First-principles data

Formula, Space group, System, experiment, Functional, Remark, Result
InPbClI2, Cmcm, "2D slab, layer count 1", -, DFT (LDA), -, mean electron mass 0.46 electron masses
InNiO3(11-20), R3c, t_film = 5.2 Å, -, PET-OMat-S (machine-learned potential), -, surface energy 0.94 J/m²
Mg2SiO4, P-3m1, "Zn-for-Si substitution, 1 in every 6 substituted", "undoped Mg2SiO4 (forsterite, Pnma): band gap = 8.7 eV (300 K, normal-incidence specular reflectance)", r²SCAN0, -, theoretical widest gap near the Fermi level 4.166 eV; theoretical gap between filled and empty levels 3.463 eV; net spin moment of the cell 2 μB; largest spin moment on one atom 0.531 μB
RbTlIn2I2Cl2, P2/m, -, -, DFT-r2SCAN, -, bulk modulus 16 GPa
CrAsTe(100), Pca21, t_film = 12.6 Å, -, DFT-HSE06, -, mean distance to the nearest neighbour 2.549 Å; distance between the film's outermost nuclei 11.16 Å; shortest distance between two atoms 2.471 Å
FeSb2O6, -, "(100) thin film, with a thickness of about 9 Å", -, DFT-HSE06, doubtful, work function 6.13 eV
GeO, -, "As-for-O substitution in a sheet, with 25% arsenic", -, WC, -, theoretical gap between filled and empty levels 0.000 eV
BaCo2Ga5, Immm, "(100) surface, 6.1 Å film", -, DFT-PBEsol, -, density of states within about 0.2 eV of the Fermi level 0.632 states/eV per atom